DFT results

1. Ga dangling bond (backed by three As) with added F near the interface of Al2O3 on In0.5Ga0.5As(110), 1.1 Å into the In0.5Ga0.5As from interface 1, the upper (110) face of In0.5Ga0.5As against Al2O3: r²SCAN (remark: one site in one model; the site was built around H, so may be tight; a lower structure may be missing; the passivant also bonds to other atoms; not checked against measurements) binding energy (positive if bound) relative to interstitial F 8.0 Å into the In0.5Ga0.5As (Fermi level at the VBM of In0.5Ga0.5As) 2.12 eV, binding energy (positive if bound) relative to interstitial F 8.0 Å into the In0.5Ga0.5As (Fermi level at mid-gap of In0.5Ga0.5As) 2.12 eV, binding energy (positive if bound) relative to interstitial F 8.0 Å into the In0.5Ga0.5As (Fermi level at the CBM of In0.5Ga0.5As) 2.12 eV